{"formula": "HF(ads) → F(ads) + H(ads) on Mo(110) at 10.7 nm⁻² O precoverage", "case": "1.12 nm² surface supercell", "xc": "rev-vdW-DF2", "remark": "the layer has a lower arrangement that the search missed", "F-H distance in the transition state (breaking bond) [Å]": 1.18, "magnitude of the transition state's imaginary frequency (rigid slab) [cm-1]": 1021, "net Bader charge on the adsorbate in the transition state [e]": -0.38, "zero-point correction to the forward barrier [eV]": -0.15}
{"formula": "rutile TiO2–ZrO2 with (100) superlattice ordering", "case": "1 and 1 cation planes in turn, stress-free, space group Cmc21, the ideal rutile cell's axes, single domain at 0 K and fixed strain", "xc": "DFT (LDA)", "remark": "the same calculation in r2SCAN+rVV10 missed its lab check; the cell is polar, so this may be a frozen ferroelectric's response; undoped rutile TiO2 comes out much too soft", "permittivity between fields of ±1 MV/cm (normal to the layers)": 42.7, "polarization induced by 1 MV/cm (normal to the layers) [μC/cm²]": 3.69, "energy density stored at 1 MV/cm (normal to the layers) [J/cm³]": 1.88}